According to r²SCAN+rVV10, trimethyl(pyrrolidino)silane adsorbed on W(110), with half a layer of O in threefold hollows (2×1) (intact molecule, surface coverage 0.88 nm^-2) has a shortest H(adsorbate)-W(surface) bond length of 2.15 Å, a largest change in C-H bond length on adsorption of 0.089 Å, a largest change in C-N bond length on adsorption of -0.063 Å and a largest change in Si-N bond length on adsorption of 0.025 Å.